When a random mixed crystal of Mg(V0.625Al0.375)2O4 [I4_1/a, no. 88] is calculated with r2SCAN+U, the interaction parameter Ω is 0.187 eV per shared site, the net spin magnetic moment per atom is 0.00 Bohr magnetons per atom and the departure of the cell volume from Vegard's law (positive if larger) is 0.3 %.